{"compound": "beta-Ga2O3", "space_group": "C2/m, #12", "system": "nearest-neighbor Fe_Ga–Si_Ga pair, charge +1, spin 5/2, on the Ga site with 4 O at a mean 1.84 Å and the Ga site with 6 O at a mean 2.00 Å, about Cs symmetry, nucleus: O with 2 Ga at 1.83 to 1.94 Å and 1 Fe at 1.95 Å, 1.95 Å from the atom with the most spin, mean of 2 alike", "method": "DFT-HSE06", "¹⁷O principal hyperfine coupling constant (smallest in magnitude) [MHz]": -9.31, "¹⁷O principal hyperfine coupling constant (middle by magnitude) [MHz]": -12.0, "¹⁷O principal hyperfine coupling constant (largest in magnitude) [MHz]": -18.4, "core-polarisation term of the isotropic ¹⁷O HFCC [MHz]": 3.67}
{"compound": "Th transport along the Σ9 (114) symmetric [1-10]-tilt grain boundary in face-centered cubic Ir", "method": "DFT-PBEsol", "remark": "the same calculation in r2SCAN missed its lab check", "ΔE_seg (reference: most stable solute site in bulk Ir, negative = segregation favored) [eV]": -3.56}
{"compound": "a free-standing (100) film of 6 cation layers cut from polar orthorhombic (Pca21) HfO2", "system": "polar axis c, with 1 H2O taken up on each face per 25 Å² cell", "method": "r2SCAN+rVV10", "remark": "this method missed its lab check; the bare film is only metastable", "average adsorption energy E_ads per H2O molecule, referenced to the clean slab (negative if favourable) [eV]": -2.191}
{"compound": "fluorinated rutile SnO2(110) surface with F coverage of 9.3 nm⁻²", "system": "top Sn atom (originally bonded to 5 O and 1 F) carrying 2 tfac (the surface has 2 F fewer; tfac = trifluoroacetylacetonate), 1.29 nm² cell", "method": "r2SCAN+rVV10", "remark": "a state may be metastable; sensitive to the slab's thickness", "q_Bader(Sn) [e]": 2.61, "total Bader charge on the ligands [e]": -1.23, "outward shift of the Sn atom [angstrom]": 1.14, "shortest tin–surface bond length [angstrom]": 2.02, "number of bonds still linking the Sn atom to the surface": 3}
{"compound": "pristine (100) face of TiN", "system": "ordered monolayer of the phosphonic acid C11H23O3P (R-PO(OH)2 → RPO3H* + ½ H2, R = undec-10-enyl), 3.2 molecules per nm², 2 per cell", "method": "BEEF-vdW on rev-vdW-DF2 geometries", "remark": "this kind of calculation missed its lab check; such changes were mostly too negative", "Φ_coated − Φ_uncoated [eV]": 0.68}
{"compound": "amorphous GaZnO_x (Ga/Zn = 1/1)", "system": "O atom (bonded to 2 Ga and 2 Zn; 3.11 Å from the defect) at interstitial H (charge -1; as a hydroxyl; nearest metals Zn at 2.2 Å, Zn at 2.4 Å, Ga at 2.5 Å, Ga at 3.0 Å and Ga at 3.0 Å)", "method": "DFT-r2SCAN", "remark": "such values missed their lab check; a learned potential made the glass; metals trap two of the electrons; includes a lasting rearrangement of the glass; the sign means little, as η is near 1", "¹⁷O quadrupole coupling constant (C_Q) [MHz]": -2.92, "asymmetry parameter η of the electric field gradient tensor": 0.90}
{"compound": "regular Si-N bond at the nitrogen-treated SiO2/4H-SiC interface, polar faces", "system": "1.2 Å into the 4H-SiC from interface 2, the C face, (000-1), of 4H-SiC against nitrided SiO2, total charge 0, reaction: among the atoms of Si-N + H2O, a step that breaks O-H and forms N-H and Si-O", "method": "r2SCAN+rVV10", "remark": "one path at one site in one model; not checked against measurements", "IS energy referenced to the separated reactants, neutral site and gas-phase H2O [eV]": 0.67, "energy of the final state with respect to the neutral site plus free H2O [eV]": 0.83}
{"compound": "H_i near the HfO2/InP(001) interface with In termination", "system": "4.5 Å into the InP from interface 2, the lower cation-terminated (001) face of InP against HfO2, bonded to 1 H at charge +1, bonded to 1 In at charge -1, Fermi level at the VBM of InP, against H2 molecules", "method": "DFT-HSE06", "remark": "one site in one model; its depth differs with its charge; not checked against measurements", "ΔHf (q = -1) [eV]": 2.51}